DFT results

cubic BN (F-43m) with Ge on 3.12% of the N sites (2.7×10²¹ cm⁻³), periodic array of neutral dopants, at the undoped r2SCAN lattice, site symmetry 3m, no spin-orbit coupling by HSE06 on r2SCAN geometries (remark: not checked against measurements; another form is close in energy, and other methods may prefer it) => calculated mean energy of the second-lowest minority-spin in-gap impurity band relative to the VBM 3.75 eV, calculated lower edge of the second-lowest minority-spin impurity band in the band gap relative to the VBM 3.59 eV, calculated upper edge of the second-lowest minority-channel impurity band within the gap, above the valence-band edge 4.04 eV, fractional occupancy of the second-lowest impurity band in the band gap, minority spin 0.0 %, Ge site projection of the second-lowest impurity band in the minority-spin gap 36 %, projected weight on the germanium dopant's neighbours of the second-lowest minority-spin impurity band in the band gap 30 %